| Compound | Space group | Method | Result |
|---|---|---|---|
| orthorhombic SrLaAgSe2S | No. 63 | HSE06 | calculated minimum direct energy gap 2.71 eV; calculated band gap including spin-orbit coupling 2.28 eV |
| LaMgNi4 | F-43m | r²SCAN | modulus of rigidity 48.0 GPa; modulus of elasticity 127 GPa; Poisson's ratio 0.32; mass density 7.45 g/cc; bulk modulus −V(∂P/∂V) 118 GPa; elastic anisotropy index Aᵁ 0.20 |
| orthorhombic YRhAl | No. 62 | r²SCAN | bare plasma frequency ωpl 2.85 eV; rms Fermi velocity ⟨v_F²⟩^(1/2) 3.60 ×10⁵ m/s; product of resistivity and mean free path 23.2 ×10⁻¹⁶ Ω m²; min. plasma freq. 1.89 eV; ωp,max 3.69 eV; ρλ product along the best axis 13.7 ×10⁻¹⁶ Ω m² |
| tetragonal Y2HfPd9 | No. 123 | r²SCAN | interband contribution to ε2 at 0.5 eV 15; interband contribution to ε2 at 0.75 eV 5.1; interband contribution to ε2 at 1 eV 10; interband contribution to ε2 at 1.25 eV 4.3; interband contribution to ε2 at 1.5 eV 4.4; interband contribution to ε2 at 2 eV 24 |
| orthorhombic C13H11ClCuN3 | No. 36 | r2SCAN+rVV10 | EFG tensor eigenvalue Vzz for Cu -11.5 ×10²¹ V/m²; quadrupole asymmetry parameter for copper 0.37; Cu quadrupolar coupling constant CQ (absolute value) 61.0 MHz; Cu NQR frequency ν_NQR (highest line) 31.2 MHz; EFG tensor eigenvalue Vzz for Cl 8.70 ×10²¹ V/m²; quadrupole asymmetry parameter for chlorine 0.30 |
| orthorhombic Y6Ru5Ag | No. 71 | r²SCAN | spectral reflectance R(λ) at 450 nm 40 %; spectral reflectance R(λ) at 550 nm 45 %; spectral reflectance R(λ) at 633 nm 54 %; spectral reflectance R(λ) at 650 nm 55 % |
| MnCr3P6Te2O24 | P1 | r2SCAN+U shifted to the HSE06 gap | refractive index at 589 nm in a direction 31° from the a axis 1.91; refractive index n along [010] at λ = 589 nm 1.94; n at 589 nm along the indicatrix axis 40° from the crystallographic c axis 2.19 |
| rhombohedral Rb2AgPu3O12 | No. 166 | r2SCAN shifted to the HSE06 gap | refractive index extrapolated to infinite wavelength 2.29; ion-clamped dielectric constant 5.23; index of refraction at 589 nm 2.57; long-wavelength birefringence 0.106; birefringence (λ = 589 nm) 0.283; direct absorption onset at α = 1 μm⁻¹ 2.26 eV |
| tetragonal NaBa4Al2B8O18Cl3 | No. 102 | r²SCAN | ΔE(VB1–VB2) 0.00 eV |
| monoclinic Na4ScNp3N8 | No. 12 | r²SCAN | charge-current spin polarization Pj 100 % |
| Nb2AuGa3 | P63/mmc | r²SCAN | unscreened Drude plasma frequency ħω_p 2.65 eV; unscreened plasma energy (minimum over polarisation directions) 2.08 eV; lowest bulk plasmon energy 17.31 eV; total solar absorptance of an opaque surface 45 %; light transmittance τv of a 10 nm layer 18 %; width of the energy range where the principal components of Re ε differ in sign 0.00 eV |
| monoclinic Zr2ZnSb | No. 11 | r²SCAN | maximum ρλ over the transport axes 35.1 ×10⁻¹⁶ Ω m² |
| hexagonal LuNi2Al3 | No. 191 | r²SCAN | number of 5d electrons per lutetium atom in filled states 2.2; occupied Lu 5d band centre relative to EF -2.80 eV; number of 4f electrons per lutetium atom in filled states 14; occupied Lu 4f band centre relative to EF -4.88 eV; number of 3d electrons per nickel atom in filled states 8.9; occupied Ni 3d band centre relative to EF -2.31 eV |
| Ni3Ge2 | R-3m | r²SCAN | number of 3d electrons per nickel atom in filled states 8.9; occupied Ni 3d band centre relative to EF -2.34 eV; number of 4s electrons per germanium atom in filled states 1.5; occupied Ge 4s band centre relative to EF -9.46 eV; number of 4p electrons per germanium atom in filled states 2.9; occupied Ge 4p band centre relative to EF -4.36 eV |
| tetragonal MgRuSbO6 | No. 102 | r²SCAN | B0 191 GPa |
| tetragonal Ta5NbMn4 | No. 123 | r²SCAN | abs. cross section per particle volume (small sphere in water, 400–700 nm) 8.3 μm²/μm³; abs. cross section per particle volume (small sphere in water, 700–1350 nm) 3.6 μm²/μm³ |